Task: estimate the PBEsol result for anti-CdI2-type dititanium monoxide (uniaxial [11̄00] strain of -2%).
Answer: minimum optical phonon frequency ω_min at the Γ point (imaginary modes negative) 162.4 cm-1

Q: What does r2SCAN+D3(BJ) give for ordered Mg₀.₅Cd₀.₅O [R3m] (under 8 GPa)?
A: The minimum optical phonon frequency ω_min at the Γ point (imaginary modes negative) is 64.35 cm-1.

Task: estimate the MACE-MPA-0 (machine-learned potential) result for MnPd₂Pb [Fm3̄m].
Answer: minimum optical phonon frequency ω_min at the Γ point (imaginary modes negative) 99.13 cm-1

Task: estimate the PBEsol result for In₂Al₂N₃As [Cmm2] (under 3 GPa).
Answer: minimum optical phonon frequency ω_min at the Γ point (imaginary modes negative) 85.88 cm-1

Q: What does HISS give for TaPtCu₄ [F4̄3m]?
A: The minimum optical phonon frequency ω_min at the Γ point (imaginary modes negative) is 98.25 cm-1.

Q: What does HISS give for CaC2-type yttrium dicarbide ((001) in-plane biaxial strain of -2%)?
A: The minimum optical phonon frequency ω_min at the Γ point (imaginary modes negative) is 374.1 cm-1.

Task: estimate the rVV10 result for InSbS₃ [Cmc2₁] (uniaxial [010] strain of +2.4%, laterally clamped).
Answer: minimum optical phonon frequency ω_min at the Γ point (imaginary modes negative) 21.36 cm-1

Q: What does r2SCAN give for PbSi₄O₉ [C2]?
A: The minimum optical phonon frequency ω_min at the Γ point (imaginary modes negative) is 56.50 cm-1, the one-third of the trace of the high-frequency dielectric tensor is 3.295 and the n_∞ (orientational average) is 1.815.

Task: estimate the PBEsol result for V₂CSn MAX phase.
Answer: minimum optical phonon frequency ω_min at the Γ point (imaginary modes negative) 76.02 cm-1

Q: What does PBEsol give for YLu₃Zr₂P₆ [Amm2] ((010) in-plane biaxial strain of -1.5%)?
A: The minimum optical phonon frequency ω_min at the Γ point (imaginary modes negative) is 80.34 cm-1.

Q: What does HSE06 give for ordered Cd₀.₇₅Hg₀.₂₅O [Pm3̄m]?
A: The minimum optical phonon frequency ω_min at the Γ point (imaginary modes negative) is 80.38 cm-1.

Task: estimate the r2SCAN result for Sr₂PtH₄ [I4/mmm].
Answer: minimum optical phonon frequency ω_min at the Γ point (imaginary modes negative) 83.50 cm-1

Q: What does r2SCAN+rVV10 give for h-boron nitride [P6₃/mmc] (applied [0001]–[11̄00] shear of +4.5%)?
A: The minimum optical phonon frequency ω_min at the Γ point (imaginary modes negative) is 49.95 cm-1.

Q: What does r2SCAN give for indium orthovanadate-V (under 3 GPa)?
A: The minimum optical phonon frequency ω_min at the Γ point (imaginary modes negative) is 86.31 cm-1, the one-third of the trace of the high-frequency dielectric tensor is 6.127 and the n_∞ (orientational average) is 2.475.

Q: What does PBEsol give for Cu₃PTe₄ [P4̄3m] (remark: metallic, and in good metals electrons carry most of the heat; the lattice part leaves out scattering by electrons, so may be too high)?
A: The minimum optical phonon frequency ω_min at the Γ point (imaginary modes negative) is 49.74 cm-1, the average κ_L at 300 K is 6.516 W/(m·K) and the orientation-averaged phonon thermal conductivity at 300 K for isotopically pure material is 6.628 W/(m·K).

Task: estimate the r2SCAN+D3(BJ) result for tetradymite-type Bi2Te2Se [R-3m].
Answer: minimum optical phonon frequency ω_min at the Γ point (imaginary modes negative) 37.10 cm-1

Task: estimate the PET-OMAD-S (machine-learned potential) result for MgCd₂S₃ [P3m1].
Answer: minimum optical phonon frequency ω_min at the Γ point (imaginary modes negative) 26.92 cm-1

Task: estimate the r2SCAN result for ZrAg₂In [P2/m] (remark: doubtful).
Answer: minimum optical phonon frequency ω_min at the Γ point (imaginary modes negative) 42.58 cm-1

Task: estimate the PET-OMAD-S (machine-learned potential) result for Mg₄SSeTe₂ [P3m1].
Answer: minimum optical phonon frequency ω_min at the Γ point (imaginary modes negative) 28.76 cm-1

Task: estimate the PET-MAD-S 1.6 (machine-learned potential) result for NaIn2BiI6 [R3].
Answer: minimum optical phonon frequency ω_min at the Γ point (imaginary modes negative) 25.90 cm-1

Q: What does r2SCAN give for LaYSc₂Au₄Ga₄ [C2/m]?
A: The minimum optical phonon frequency ω_min at the Γ point (imaginary modes negative) is 41.57 cm-1.

Task: estimate the HSE06 result for Ti3Te [Cmcm].
Answer: minimum optical phonon frequency ω_min at the Γ point (imaginary modes negative) 78.76 cm-1

Task: estimate the rVV10 result for WMo₂O₈ [P3̄m1] ((0001) biaxial strain, ε_∥ = +3%, ε_⊥ = 0).
Answer: minimum optical phonon frequency ω_min at the Γ point (imaginary modes negative) 82.54 cm-1

Task: estimate the r2SCAN result for ordered AlP₀.₅As₀.₅ [P4̄m2] (under 4 GPa).
Answer: minimum optical phonon frequency ω_min at the Γ point (imaginary modes negative) 122.9 cm-1, average κ_L at 300 K 69.18 W/(m·K), 300 K lattice thermal conductivity (LTC) transverse to the c axis 72.69 W/(m·K), c-axis phonon thermal conductivity κ_ph at T = 300 K 62.17 W/(m·K) and orientation-averaged phonon thermal conductivity at 300 K for isotopically pure material 69.18 W/(m·K)